Simulation summary

A Zn atom (bonded to 4 O; 2.81 Å from the defect) at interstitial H (charge +1; as a hydroxyl; nearest metals In at 2.4 Å, Zn at 2.4 Å, Zn at 2.5 Å, Zn at 2.6 Å and Zn at 2.7 Å) in a-In–Ga–Zn–O with cation ratio In:Ga:Zn = 2:1:3 was studied in r2SCAN (remark: not checked against measurements; a learned potential made the glass; without the cell's charged background, about 0.2 eV higher per unit of positive charge; with the core hole its sign may differ), where its initial-state Zn 1s core-level shift (CLS) from the mean Zn binding energy in the defect-free film equals 0.04 eV and its initial-state contribution to the Zn 1s binding energy shift, referenced to the same atom with no defect present equals 0.09 eV. The band of the symmetric N-H stretch of hydrogen-bonded NH2 bonded to Ru and Si (one mode per cell) at the reacting site after the step Ru(chd)(CO)3 → Ru(chd)(CO)2* + CO (chd = 1,3-cyclohexadiene) on β-Si3N4(0001) surface terminated with 6.0 NH2 and 6.0 NH per nm² (lateral cell size 1.5 nm²) was studied in PBEsol (remark: not checked against measurements; the product may have lower forms), where its IR intensity per cell from the dynamic dipole normal to the surface equals 29 km/mol. the non-polar Pbcn phase of HfO2 with 6.25% of the cations replaced by Sn (epitaxially strained to the (001) plane of the polar phase at +2% biaxial strain, in its own lowest-energy orientation, single Hf30Sn2O64 SQS) was studied in HSE06 on r²SCAN+rVV10 geometries (remark: not checked against measurements), where its highest occupied state relative to that of the polar Pca2_1 film (anion alignment) equals -0.10 eV and its ΔEC relative to the polar Pca21 film (aligned at the anions) equals -0.15 eV. Within RPBE, an isolated Sb adatom on Cu(110) (remark: not checked against measurements) is found to have an energy of adsorption from the free atom (negative for stable adsorption) of -3.374 eV. The etch step F2(g) → F (on a further Ge and a further Si) + F (on the site's own Si), with the surface's Ge-Si parted (the first reaction of F2 near the Si-Ge dimer bond of (*Ge)2(*GeF)SiF) on Si0.5Ge0.5(100) 2×1 with a single F bonded to each dimer atom (near the site: one Ge atom starts bonded to F at 1.74, Si at 2.40, Si at 2.41, Si at 2.46 Å, 1.22 nm² cell) was studied in transition-state theory on RPBE//r²SCAN+rVV10 (remark: r2SCAN+rVV10 missed its lab check on barriers; another bond may react more easily; one random arrangement of the alloy; the saddle may be that of another motion), where its log10 of the pseudo-first-order rate constant in s⁻¹ per free site, from the gas at 1 Torr and 25 °C equals 0.2, its log10 of the pseudo-first-order rate constant in s⁻¹ per free site, from the gas at 1 Torr and 250 °C equals 1.7 and its log10 of the pseudo-first-order rate constant in s⁻¹ per free site, from the gas at 1 Torr and 600 °C equals 2.6. Re on Ta's site in TaSi2 (P6222) (rich limits set by the pure elements or spontaneous vacancies, ignoring other compounds) was studied in optB86b-vdW on r²SCAN geometries (remark: not checked against measurements), where its dissolution energy of Re from bulk Re (Ta-rich) equals 0.84 eV and its dissolution energy of Re from bulk Re (Si-rich) equals -0.52 eV. the second transition state in the aqueous cleavage of the Si-Si bond of SiH2-SiH2 in the ring SiH2(SiH2)5 (a cluster model of amorphous silicon) by HF (3 further explicit waters, etchant at 1 mol/L, associative path; at this point: Si-Si breaks and H transfer) was studied in ωB97M-V/SMD//B3LYP-D4, where its Wiberg bond index of the Si–Si bond to the leaving group equals 0.09, its intrinsic atomic orbital (IAO) charge on the Si center equals 0.89 e and its intrinsic atomic orbital (IAO) charge of the departing silicon equals -0.19 e. Within HSE06 on r²SCAN geometries, an O atom (bonded to 3 Ga; 2.33 Å from the defect) at an O vacancy (charge +2; the missing O was bonded to 3 Ga; nearest metals Ga at 1.8 Å, Ga at 2.3 Å, Ga at 2.4 Å, Ga at 2.5 Å and In at 3.5 Å) in amorphous In-Ga oxide (In:Ga = 1:5) (remark: such values missed their lab check; a learned potential made the glass) is found to have a ¹⁷O quadrupole coupling constant (C_Q) of 5.56 MHz. Within rev-vdW-DF2, the bond-breaking step N2H4* → NH2NH* + hydrogen adatom on molybdenum (321) with a preadsorbed (CH3)3CN density of 3.0 nm⁻² (simulation cell of 1.67 nm² in the surface plane) (remark: this method missed its lab check on clean surfaces' barriers; the layer has a lower arrangement that the search missed; the search may have missed a lower arrangement of the layer; the clean surface's cell may differ in width) is found to have a change in transition-state energy from the clean surface, with both energies relative to the gas of 0.23 eV. TS2 for aqueous cleavage of the Sc-O bond of ScF2(H2O)-OSc(OH)2(H2O) (Sc2O3 cluster model) by H2O2 with its O-O bond intact (3 further explicit waters, etchant at 1 mol/L, a path on which the metal first binds the new group; at this point: H transfer) was studied in B3LYP-D4/C-PCM, where its distance between the central Sc and the leaving O equals 2.103 Å and its abs(ν_imag) equals 544 cm-1. W(110) with adsorbed cyclo-CH(O)CHCHCHCHCH was studied in RPBE//rev-vdW-DF2 (remark: the same calculation in rev-vdW-DF2 missed its lab check), where its E_form (ref. H2O(g), CH4(g), H2(g)) equals 6.49 eV. The band of the O-H stretch of hydrogen-bonded OH bonded to Hf and In (one mode per cell) at the reacting site before the step O-H* + O-HfCl3* → (O)2HfCl2* + HCl (earlier: HfCl4 binds at O-H and loses Cl as HCl) on a-InGaZnO4 surface at a coverage of 6.9 OH/nm² (lateral cell size 1.2 nm²) was studied in r²SCAN+rVV10 (remark: such values missed their lab check in r2SCAN+rVV10; one small patch, and a learned potential made the glass), where its ω_harm equals 3003 cm-1 and its harmonic frequency with H replaced by D equals 2190 cm-1. near-interfacial H_i defect in an a-HfO2/a-In2O3 stack (distance to interface 1 = 3.2 Å, in a-In2O3, CN(O) = 1 at q = +1, CN(In) = 1 at q = -1, EF - E_VBM(a-In2O3) = 0, μ referenced to H2 molecules) was studied in HISS (remark: one site in one model; not converged with the cell's size; not checked against measurements), where its ΔEf, charge state -1 equals 4.20 eV. Within RPBE//rev-vdW-DF2, SiCl3OH(ads) → SiCl2OH(ads) + Cl(ads) on tetragonal MoSi2(110) (Mo/Si termination) (remark: not checked against measurements) is found to have a reaction energy with each species adsorbed separately of -0.46 eV. Within LAK on r²SCAN geometries, a Zn atom (bonded to 4 O; 3.72 Å from the defect) at an O vacancy holding one H (charge -1; as H on metal; the missing O was bonded to 2 In and 2 Zn; nearest metals Zn at 1.9 Å, In at 2.1 Å, Zn at 2.7 Å, In at 3.0 Å and Ga at 3.2 Å) in a-In–Ga–Zn–O with cation ratio In:Ga:Zn = 1:1:2 (remark: such values missed their lab check; a learned potential made the glass; metals trap two of the electrons, and in HSE06 such forms are almost never as stable as charge +1) is found to have a C_Q(⁶⁷Zn) of -20.5 MHz. An O atom (neighbours Ga at 1.85 Å (which has 4 O), Zn at 1.90 Å (4 O), Zn at 1.91 Å (4 O)) in a-In–Ga–Zn–O with cation ratio In:Ga:Zn = 1:3:2 (sample 6, generated by quenching, no defect introduced) was studied in LAK ΔSCF on r²SCAN geometries (remark: not checked against measurements; a learned potential made the glass), where its O 1s binding energy relative to the average for oxygen in the defect-free film equals 0.25 eV. Within r²SCAN ΔSCF on r²SCAN+rVV10 geometries, a surface Ga atom (bonded to 3 N, and to F of the adsorbate; 0.1 Å below the adsorbate-free surface's top heavy atom; Ga-N 1.83 to 1.93 Å, Ga-adsorbate F 2.04 Å) beside intact adsorbed SiF4 on clean (10-10) surface of GaN (surface coverage 1.01 nm⁻²) (remark: its lab check passed, but had no case like this; partly dissociated, with a bond stretched by over 18%) is found to have a Ga 2p3/2 binding energy shift relative to the substrate peak of 0.59 eV, an initial-state contribution to the substrate-referenced gallium 2p3/2 binding-energy shift of 0.29 eV and a relaxation contribution to the Ga 2p3/2 chemical shift with respect to the substrate peak of 0.30 eV. an intermediate of the gas-phase ligand exchange W((CH3)3CN)2(N(CH3)2)2 + BH3 → WH((CH3)3CN)2(N(CH3)2) + BH2N(CH3)2 (S = 0, new bonds formed and old bonds not yet broken) was studied in ωB97X-D3(BJ), where its ΔS with respect to the free reactants at 298 K and 1 bar equals -171.4 J/(mol K), its d(W–B) of the additional bond between the reactants equals 2.56 Å, its Mayer bond order of the additional W–B bond between the two reactants equals 0.23 and its sum of Hirshfeld charges on the atoms of the first reactant equals 0.25 e. Vanadium (V, which isn't a vacancy) on Al's site in α-Al2O3 (R-3c) (net spin 2 μB at charge 0 and 3 μB at charge -1) was studied in HISS (remark: this method missed its lab check), where its (-/0) acceptor level above the valence band equals 5.56 eV and its (-/0) acceptor level below the conduction band equals 3.88 eV. Within optB86b-vdW on r²SCAN geometries, Rh_i diffusion in Ta (P42/mnm) (remark: not checked against measurements; activation energies built on it missed their lab check) is found to have a migration energy for three-dimensional diffusion of 1.26 eV. An In atom (bonded to 5 O; 3.29 Å from the defect) at interstitial H (charge -1; as a hydroxyl; nearest metals Zn at 2.6 Å, Zn at 2.6 Å, In at 2.6 Å, In at 2.6 Å and Ga at 2.7 Å) in a-In–Ga–Zn–O with cation ratio In:Ga:Zn = 5:1:3 was studied in r2SCAN (remark: not checked against measurements; a learned potential made the glass; metals trap two of the electrons, and in HSE06 such forms are almost never as stable as charge +1; includes a lasting rearrangement of the glass; without the cell's charged background, about 0.2 eV higher per unit of positive charge; with the core hole its sign may differ), where its initial-state In 1s core-level shift (CLS) from the mean In binding energy in the defect-free film equals -0.12 eV and its initial-state contribution to the In 1s binding energy shift, referenced to the same atom with no defect present equals -0.10 eV. Within PBEsol on HSE06 geometries, Ti on Hf's site next to Y on Zr's site in HfZrO4 (Pc) (polar orthorhombic phase, Hf and Zr in alternate (001) planes, charge 0, spin 1/2, about C1 symmetry, nucleus: Hf with 7 O at 2.09 to 2.25 Å, 2.11 Å from the atom with the most spin) (remark: a lower, rearranged state exists) is found to have a spin density integrated over the atom's Voronoi cell of -0.004 electrons. a (101) superlattice of rutile TiO2 and GeO2 (1 and 3 cation planes in turn, stress-free, space group P21/c) was studied in r²SCAN+rVV10 (remark: not checked against measurements), where its effective coordination number (ECoN) of Ge equals 6, its maximum Ge displacement from the ideal position equals 0.05 Å and its maximum O displacement from the ideal position equals 0.08 Å. Within rev-vdW-DF2//r²SCAN+rVV10, the etch step (*Ge)(*GeH)2GeH → the surface without it + GeH2(g) (GeH2 leaving, with its neighbour's H) on H-terminated Ge(110) (one H per surface Ge atom) (periodic slab with a lateral area of 1.36 nm²) (remark: r2SCAN+rVV10 missed its lab check on desorption; for the first to leave a perfect terrace) is found to have a ΔE_rxn (to separated products) of 3.90 eV.